Calculated properties

At the ωB97M-V//ωB97X-D3(BJ) level, gaseous BeCl2 (name: beryllium dichloride) (remark: not checked against measurements) shows a vertical ionization potential of 12.19 eV, an adiabatic ionization potential of 12.14 eV, an electron affinity E(optimized neutral) − E(optimized anion) of 0.17 eV and an anion vertical detachment energy of 1.18 eV.

According to ωB97X-D3(BJ), gaseous AsHPh⁺ (singlet, cation of: hydrido(phenyl)arsenic) has a net Hirshfeld charge on the As atom of 0.54 e, a net Hirshfeld charge on the single-atom hydrogen ligand of the central arsenic of 0.03 e and a Hirshfeld charge on the phenyl ligand of 0.43 e.

At the RPBE-D3//r²SCAN+rVV10 level, NF3/α-Al2O3(0001) (clean surface) (coverage 0.73 per nm², reacted: split into NO (with O from the surface, unbound) and 3 × F (on Al), 3 F-N bonds opened) (remark: not checked against measurements; other products may be lower) shows an energy of reactive adsorption from the gas phase, negative for exothermic adsorption of -6.79 eV.

According to r2SCAN, Na(i) in baddeleyite-type HfO2 (remark: a lower state may be missing) has a N_unpaired (q = +1) of 0.0 and a N_unpaired (q = 0) of 1.

At the r²SCAN+rVV10 on r²SCAN geometries level, an extra Ru atom in amorphous ZrO2 (charge +4, Fermi level at mid-gap, mean over cells' lowest sites) (remark: not checked against measurements; a learned potential made the glass) shows an E_sol (ref. bulk Ru) of 2.34 eV and a solution energy (atomic Ru reference) of -4.33 eV.

According to r²SCAN on r²SCAN+rVV10 geometries, a C atom (in C7H11Ru; bonded to 3 H and C; one of 2 alike) of the adsorbed product of the step O-H* + Ru(EtCp)(dmpd) → O-Ru(dmpd)* + EtCpH (dmpd = 2,4-dimethylpentadienyl) on (101) surface of α-cristobalite SiO2 with a single-silanol density of 4.9 nm⁻² (adsorbed at an areal density of 0.61/nm²) (remark: the product may have lower forms) has a ground-state partial charge on C from Bader analysis of 0.07 e, a final-state partial charge on C from Bader analysis, including the charge of the core hole of -1.10 e, an adsorbate Bader electron gain in the core-hole state (overstates charge transfer) of 0.11 and an initial-state C 1s CLS range over like atoms (max − min) of 0.09 eV.

According to RPBE//r²SCAN+rVV10, the reaction Be (adatom) + In (top layer) → Be (top layer) + In (adatom) (an adatom's exchange into the top layer) on clean (110) surface of InP (periodic surface cell, 1.47 nm²) (remark: not checked against measurements) has a ΔE_rxn of -1.44 eV.

At the B3LYP-D4/C-PCM with no outer waters level, the neutral complex [Co(H2P2O7)(H2O)4] in water (octahedral, quartet, ligand bound by 2 phosphoryl O, protonated at phosphoryl O ×2; ligand, in any protonation state: pyrophosphate) shows a shortest bond length from Co to the ligand's phosphoryl O of 2.091 Å, a longest bond length from Co to the ligand's phosphoryl O of 2.101 Å, a shortest Co–O(water) distance of 2.120 angstrom and a length of the longest cobalt–water bond of 2.153 angstrom.

According to PBEsol (partly with r²SCAN force constants) + T-matrix and Boltzmann transport, Sc(Si) in 4H-SiC (space group P63mc) (4H, Si(k) site, q = -1, defect concentration 1×10²⁰ cm⁻³, free-carrier scattering neglected, directionally averaged) (remark: the same calculation in r2SCAN missed its lab check on dopants that give free carriers; from a small supercell, whose images affect the defect strongly) has a κL (300 K, defect mass perturbation only) of 338 W/m-K.

At the CCSD(T)//ωB97X-D3(BJ) level, gaseous IrO3 (name: iridium trioxide) (remark: not checked against measurements; spin-contaminated) shows an adiabatic ionization potential of 10.14 eV, an electron affinity at the fixed neutral geometry of 2.87 eV and an electron affinity E(optimized neutral) − E(optimized anion) of 3.20 eV.

At the r²SCAN+rVV10 level, rutile TiO2 codoped with 1 B_Ti and 1 F_O per 8 f.u. (most favorable arrangement found, P1 symmetry, no external stress) (remark: not checked against measurements) shows an effective coordination number (ECoN) of Ti of 5.6, a maximum atomic displacement of Ti relative to its ideal position of 0.17 angstrom, a maximum atomic displacement of O relative to its ideal position of 0.28 angstrom and a maximum atomic displacement of F relative to its ideal position of 0.14 angstrom.

According to BEEF-vdW on rev-vdW-DF2 geometries, an ordered monolayer of the thiol C11H25NS (R-SH → RS* + ½ H2, R = 11-aminoundecyl) on (111) face of bare copper (remark: this kind of calculation missed its lab check; without the metal adatoms that real thiolates bind) has a grafting density giving the lowest per-molecule energy (of 3.64, 4.55 and 5.21) of 4.55 molecules/nm².

At the rev-vdW-DF2//r²SCAN+rVV10 level, the etch step *NH2 + *NH → *N + NH3(g) (NH3 forming from NH2 and a neighbouring NH; once the site has reacted with 3 HCl) on AlN(10-10) at zero adsorbate coverage (0.93 nm^2 surface supercell) (remark: not checked against measurements; other bonds change too; the initial surface may have a lower form) shows a reaction energy to the separated products, at the best site found of 3.32 eV.

According to RPBE on rescaled rev-vdW-DF2 geometries, N in place of one Si atom in the top plane of the Si/Ti-terminated C54-TiSi2(131) surface (lattice parameters a < b < c, N moves off the lattice site on relaxation) (remark: the same calculation in rev-vdW-DF2 missed its lab check on pure metals; metastable, as a structure with a displaced host atom lies lower) has an E_subst for N replacing Si, with μ(N) = E(NH3, gas) − (3/2)E(H2, gas) and μ(Si) = E(solid Si) per atom of 1.00 eV and a segregation energy ΔE_seg referenced to a like site 4.6 Å beneath the surface (negative values favour this site) of -1.98 eV.

According to r2SCAN, an In atom (bonded to 5 O; 2.33 Å from the defect) at interstitial H (charge -1; as a hydroxyl; nearest metals In at 2.3 Å, In at 2.5 Å, Zn at 2.5 Å, In at 2.6 Å and In at 2.8 Å) in amorphous multicomponent oxide with In, Ga and Zn cations in a mole ratio of 4:2:3 (remark: not checked against measurements; a learned potential made the glass; metals trap two of the electrons, and in HSE06 such forms are almost never as stable as charge +1; without the cell's charged background, about 0.2 eV higher per unit of positive charge; with the core hole its sign may differ) has an initial-state In 1s core-level shift (CLS) from the mean In binding energy in the defect-free film of 0.34 eV and an initial-state ΔBE(In 1s) vs. the same atom without the defect of 0.41 eV.

According to HSE06, Ta(i) in tetragonal ZrO2 (remark: a lower state may be missing; spin-orbit coupling matters here, and is left out; less sure for a partly filled d or f shell; the host's gap may be too narrow; this method missed its lab check) has a (3+/+) defect level above the top of the valence band of 3.82 eV and a (3+/+) defect level below the bottom of the conduction band of 1.92 eV.

According to r²SCAN+rVV10, a freestanding Hf0.5Zr0.5O2 membrane with (101) faces and 8 cation layers, derived from the polar oIII polymorph (Pca2_1) (polar axis: c, ordering: alternate Hf/Zr planes, positive-face adsorbate: Cl⁻, negative-face adsorbate: H⁺, coverage: 1 of each per 37 Å² cell) (remark: not checked against measurements) has a surface stress fxx (x along the 5.04 Å cell edge, tensile > 0) of 0.55 N/m, a surface stress τ transverse to the 5.04 Å unit-cell edge (τ > 0 tensile) of 3.43 N/m and a magnitude of the surface shear stress along the 5.04 Å cell edge of 1.08 N/m.

According to CCSD(T)//ωB97X-D3(BJ), gaseous MoCpH (name: (cyclopentadienyl)hydridomolybdenum) (remark: not checked against measurements; a ground state's spin is unsure; spin-contaminated) has an electron affinity at the fixed neutral geometry of 0.66 eV.

At the HSE06 level, ZnO (wurtzite), Ge content 4.17% of cation sites, compensating cation vacancies 4.17% of cation sites (unstressed single-domain crystal, disorder represented by a single Zn44Ge2O48 quasirandom cell) (remark: not checked against measurements) shows an e33 piezoelectric coefficient of 1.12 C m⁻², an e31 piezoelectric coefficient of -0.57 C m⁻², an e15 piezoelectric coefficient of -0.40 C m⁻² and an e31,f piezoelectric coefficient of a substrate-clamped film of -1.08 C m⁻².

According to r²SCAN+rVV10, a free-standing β-Ga2O3 (-201) slab (C2/m phase) with 2 cation layers (indexed with a = 12.2 Å, b = 3.0 Å, c = 5.8 Å, no adsorbates) (remark: not checked against measurements; the film left that phase as it relaxed, and what it became depends on the search; the k-mesh can miss a band edge) has an IE (higher-E_vac face) of 8.25 eV, a lower of the two faces' vacuum levels minus the valence band edge energy of 6.98 eV, an electron affinity of the surface with the higher vacuum level of 5.60 eV, an electron affinity (EA) on the lower-vacuum-level side of 4.33 eV and a calculated band-gap energy (counting any surface states) of 2.65 eV.

At the ωB97M-V/C-PCM//B3LYP-D4 with no outer waters level, the ligand exchange reaction [Fe(H2O)6]³⁺ + C4H4NO2⁻ → [Fe(C4H5NO2)(OH)(H2O)4]²⁺ + H2O in water (ligand, in any protonation state: succinimidate) (remark: the same calculation in ωB97M-V/SMD missed its lab check) shows a log10 K_assoc at T = 25 °C of 29.7.

According to CCSD(T)//ωB97X-D3(BJ), gaseous Rh(OH) (name: hydroxorhodium) (remark: not checked against measurements; a ground state's spin is unsure) has an adiabatic ionization potential of 8.37 eV and an electron affinity E(optimized neutral) − E(optimized anion) of 1.12 eV.

At the HSE06 + transition-state theory with r²SCAN prefactors level, oxygen vacancy in amorphous indium–gallium–zinc oxide (In:Ga:Zn atomic ratio 3:1:1) (mean across samples) (remark: a learned potential made the glass; not checked against measurements) shows a log10 of the defect diffusion coefficient in cm²/s at 100 °C, with the Fermi level at the CBM and trapping at charge 0 of -19.3, a log10 of the defect diffusion coefficient in cm²/s at 200 °C, with the Fermi level at the CBM and trapping at charge 0 of -15.5, a log10 of the defect diffusion coefficient in cm²/s at 300 °C, with the Fermi level at the CBM and trapping at charge 0 of -13.0 and a log10 of the defect diffusion coefficient in cm²/s at 400 °C, with the Fermi level at the CBM and trapping at charge 0 of -11.3.

According to r²SCAN + Landauer transport, B at the Σ5(001) twist GB in fcc Rh (interstitial solute, N/A = 2.77 nm⁻²) (remark: this method missed its lab check on pure metals' clean boundaries; the solute changed the boundary's structure; the functionals differ widely on the added resistance; may not be converged) has an additional specific resistance due to the solute of 0.027 fΩ m², an AR of 0.425 fΩ m², a R̄ of 50.3 % and a Landauer conductance per unit area of 1.183 ×10¹⁵ S/m².

At the PBE0-D3(BJ)//ωB97X-D3(BJ) level, the gas-phase ligand exchange MoH2Cp2 + Al(CH3)2Cl → MoHCp2Cl + AlH(CH3)2 (remark: not checked against measurements; the saddle lies below the separated products) shows an enthalpy of activation at 298 K (singlet pathway, from separated reactants) of 86.1 kJ mol⁻¹.

According to r2SCAN, La(In) in ZnInGaO4 (space group R3m) has a net atomic charge of La from Bader analysis, defect charge state 0 of 2.14 e.

According to r²SCAN+rVV10, initially bare TiN(100) after replacing 5.6 N per nm² with O (0.71 nm^2 surface supercell) has an E_vac − EF of 2.44 eV and a change in work function from the unmodified surface of -0.36 eV.

At the transition-state theory on ωB97M-V//r²SCAN+rVV10 level, bis(ethylcyclopentadienyl)ruthenium adsorbed on a full inhibitor layer of 1,2,4-triazole (bound by triazole + NH2* → C2H2N3* + NH3; 3.4 per nm²), less one molecule per cell, on amorphous Si3N4 with 4.3 NH2 and 4.3 NH per nm² (1.16 nm² cell) (remark: not checked against measurements; one patch of a glass that a learned potential made; the slab has a lower form; with estimated vibrations) shows a kB T² d ln k_des/dT for molecular desorption at 250 °C of 1.21 eV, a log10 k_des (k_des in s⁻¹) for desorption of the intact molecule at 150 °C of 3.8, a log10 k_des (k_des in s⁻¹) for desorption of the intact molecule at 250 °C of 6.6 and a log10 k_des (k_des in s⁻¹) for desorption of the intact molecule at 350 °C of 8.5.

According to PBE0-D3(BJ)//ωB97X-D3(BJ), the gas-phase dissociation GaH(PH3) → Ga(PH3) + H (remark: not checked against measurements) has a D_0 of 2.66 eV.

According to r2SCAN, an O atom (bonded to 4 Zn; 3.34 Å from the defect) (the lower in shift of 2 such) at an O vacancy (charge 0; the missing O was bonded to 1 In and 3 Zn; nearest metals Zn at 1.7 Å, Zn at 1.8 Å, In at 2.0 Å, Zn at 2.4 Å and In at 3.3 Å) in amorphous In-Zn oxide (In:Zn = 1:3) (remark: not checked against measurements; a learned potential made the glass; with the core hole its sign may differ) has an initial-state O 1s core-level shift (CLS) from the mean O binding energy in the defect-free film of -0.22 eV and an initial-state ΔBE(O 1s) vs. the same atom without the defect of -0.05 eV.

At the transition-state theory on r²SCAN+rVV10 level, the reaction Hf(NMe2)4 → Hf(NMe2)3* + NMe2* (Hf(NMe2)4 = tetrakis(dimethylamido)hafnium) at a full inhibitor layer of bis(dimethylamino)dimethylsilane (bound by SiMe2(NMe2)2 → SiC6H17N2* + ½ H2; 1.9 per nm²) on bare Ru(0001) (1.57 nm² cell, gas at 10 Pa) (remark: not checked against measurements; from a constrained structure, not a true saddle; the final products' energy is unknown; the inhibitors move aside, over an unknown barrier; with estimated vibrations) shows a lg(r_net / s⁻¹) per site, competing pathways excluded, T = 150 °C of -27.3, a lg(r_net / s⁻¹) per site, competing pathways excluded, T = 250 °C of -23.4 and a lg(r_net / s⁻¹) per site, competing pathways excluded, T = 350 °C of -20.7.

According to r2SCAN, B on Ga's site next to a vacancy of Ga in wurtzite GaN (space group P63mc) (net spin 1 μB at charge +2 and 0 μB at charge +1, in a metastable form at charge +1) (remark: the same atoms are lower as another defect; the spin is unsure; may be a broken-symmetry spin state; one charge would lose its carrier to a band; such barriers missed their lab check, and real ones can be far lower) has a classical hole trapping barrier from configuration-coordinate potential energy curves, defect charge +1 before capture of 0.12 eV.